Simulation summary

ZrO2 glass, one triplet O2 molecule, at the TS, bottleneck of one cell, d(center–nearest atom) = 0.95 Å in the unperturbed host, guest–host d_min = 2.18 Å for O···Zr | r2SCAN+rVV10 (remark: a learned potential made the glass; bonds of the glass change; the search can miss sites where the gas takes an electron or reacts; for the intact gas, which may also react with the glass; the gas reacts beyond the saddle; a structure isn't fully relaxed; the gas is partly an ion, which semilocal DFT favours; some of the gas's spin passes to the glass; the top is approximate, as no saddle converged) | harmonic vibrational frequency of the guest's highest mode with the glass atoms frozen: 970 1/cm | harmonic vibrational frequency of the guest's 2nd highest mode with the glass atoms frozen: 560 1/cm | ω_harm of the guest (3rd highest mode, fixed host): 360 1/cm | harmonic wavenumber ν̃ of the 4th highest guest mode in a rigid glass matrix: 350 1/cm | harmonic wavenumber ν̃ of the 5th highest guest mode in a rigid glass matrix: 280 1/cm
diffusion of the Mo self-interstitial along the coincidence interface of tetragonal MoSi2(110) with Ti-terminated TiN(111), surface cell ratio 4:9, misorientation 0.1°, ε1 = 0.9% and ε2 = 0.6% in TiN | DFT-PBEsol (remark: the same calculation in r2SCAN missed its lab check; an idealized interface; may depend on the cell's width; the defect's lowest form includes an antisite, and might come apart; a path might leave an antisite behind) | [-111] migration barrier: 2.02 eV | Em (in-plane, ⊥ [-111]): 2.02 eV | migration barrier along the easiest direction, referenced to bulk: 0.79 eV | migration barrier in the easiest direction minus the bulk's, plus the segregation energy: -2.10 eV
elementary step SiH4* + Br* → SiH3* + HBr* on hexagonal MoSi2(10-11) with Si termination | harmonic transition-state theory on RPBE//rev-vdW-DF2 | 300 °C reverse rate constant per site at unit coverages, log10(k/s⁻¹): 2.2
O-doped 4H-SiC (P6₃mc, 1.3×10²¹ cm⁻³, 2.78% of Si sites substituted), ordered neutral dopants, h site next to 4 C, undoped-host r2SCAN lattice, site symmetry Cs, no SOC | TASK on r2SCAN geometries (remark: not checked against measurements; another form is close in energy, and other methods may prefer it) | CBM weight on O: 1.7 % | exchange splitting of the conduction band minimum (minority minus majority spin): 0.039 eV